Calculations on Ni$_{3}$V$_{4}$ (space group P6/mmm) with MACE-MPA-0 (machine-learned potential) yield a frequency of the lowest Γ-point optical mode (negative values denote imaginary frequencies) of 100.0 1/cm. Calculations on CuGeS$_{3}$ (space group P2$_{1}$/m) with vdW-DF-C09 (remark: doubtful: it includes the strain energy of another functional's geometry) yield a formation energy per atom of -0.30 eV atom⁻¹.